wurtzite AlN in P63mc, Ge on Al's site next to Zn on Al's site, charge -1, spin 1/2, about C1 symmetry, nucleus: N with 3 Al at 1.87 to 1.89 Å and 1 Ge at 2.00 Å, 2.0 Å from the atom with the most spin
functional: HSE06
remark: this charge is never the stable one
¹⁴N principal hyperfine coupling constant (smallest in magnitude): 66.4 MHz
nitrogen-14 hyperfine interaction tensor eigenvalue with the middle absolute value: 66.7 MHz
¹⁴N hyperfine A-tensor eigenvalue with the largest absolute value: 82.6 MHz
core polarisation term of the ¹⁴N isotropic HFCC: -4.12 MHz

β-silicon nitride in P6_3/m, nearest-neighbor Si_N–Hf_Si pair, charge -2, spin 1/2, on the N site with 3 Si at a mean 1.74 Å, about C1 symmetry, nucleus: N with 3 Si at 1.70 to 1.83 Å, 2.73 Å from the atom with the most spin
functional: HSE06
¹⁴N principal hyperfine coupling constant (smallest in magnitude): 1.07 MHz
nitrogen-14 hyperfine interaction tensor eigenvalue with the middle absolute value: 1.23 MHz
¹⁴N hyperfine A-tensor eigenvalue with the largest absolute value: 5.41 MHz
core polarisation term of the ¹⁴N isotropic HFCC: -1.21 MHz

GaN (gallium nitride), nearest-neighbor F_i–Zn_Ga pair, charge -1, spin 1/2, about Cs symmetry, nucleus: N with 3 Ga at 1.89 to 1.94 Å, with the most spin
functional: HSE06
¹⁴N principal hyperfine coupling constant (smallest in magnitude): -6.07 MHz
nitrogen-14 hyperfine interaction tensor eigenvalue with the middle absolute value: -6.25 MHz
¹⁴N hyperfine A-tensor eigenvalue with the largest absolute value: 111 MHz
core polarisation term of the ¹⁴N isotropic HFCC: -39.8 MHz

c-boron nitride, nearest-neighbor Mg_B–Mg_B pair, charge 0, spin 1, about C2v symmetry, nucleus: N with 2 B at 1.46 to 1.47 Å and 2 Mg at 1.86 Å, with the most spin
functional: HSE06
remark: probably depends on the cell's size
¹⁴N principal hyperfine coupling constant (smallest in magnitude): -4.67 MHz
nitrogen-14 hyperfine interaction tensor eigenvalue with the middle absolute value: -5.70 MHz
¹⁴N hyperfine A-tensor eigenvalue with the largest absolute value: 37.6 MHz
core polarisation term of the ¹⁴N isotropic HFCC: -14.9 MHz

Si2N2O in Cmc21, B on Si's site next to N on O's site, charge 0, spin 1, about C1 symmetry, nucleus: N with 1 B at 1.56 Å and 2 Si at 1.72 Å, 2.47 Å from the atom with the most spin
functional: HSE06
¹⁴N principal hyperfine coupling constant (smallest in magnitude): 3.76 MHz
nitrogen-14 hyperfine interaction tensor eigenvalue with the middle absolute value: 3.93 MHz
¹⁴N hyperfine A-tensor eigenvalue with the largest absolute value: 11.1 MHz
core polarisation term of the ¹⁴N isotropic HFCC: -2.28 MHz